First-principles data

| Crystal | Space group | Case | Theory | Remark | Result |
|---|---|---|---|---|---|
| (112̄0) LuBiO₃ surface | R3c | 11.8 Å film | HISS | - | VBM depth below vacuum 6.89 eV |
| Mg5MnS6 | C2/m | neutral Mg vacancy (site 2 of 3), 36-atom cell, from the pure elements | r²SCAN+rVV10 | - | formation enthalpy 4.18 eV |
| Ag15In4Sb | P4/mmm | neutral In vacancy (site 2 of 2), 40-atom cell, from the pure elements | WC | doubtful: it includes the strain energy of another functional's geometry | formation enthalpy 1.47 eV |
| InMnTiS₃ | Cmcm | Mn(Ti)⁰ center, 36-atom cell | DFT (r2SCAN) | not the ground state; doubtful | density of states within about 0.4 eV of the Fermi energy 0.325 states/eV per atom; spin polarization P close to the Fermi level -44.47 %; total spin magnetic moment of the cell 29.77 μ_B; maximum atom-resolved spin moment 4.423 μ_B |
| (110) Co₂Pt surface | I4/mmm | 9.3 Å film | hybrid DFT (HSE06) | - | calculated E_g 0.00 eV |
| ordered GaAs₀.₄Sb₀.₆ | Cm | - | DFT (PBEsol) | - | calculated E_g 0.00 eV |
| (110) ordered Mg₀.₅Zn₀.₅Ag surface | Fm3̄m | 11.3 Å film | hybrid DFT (HSE06) | - | density of states within about 0.2 eV of the Fermi energy 0.326 states/eV per atom |
| Cd₂Zn₃S₂Se₃ | Imm2 | Ga(Zn) center (next to 2 S and 2 Se), 1 in 9 | DFT (r2SCAN) | - | substitution energy 1.62 eV |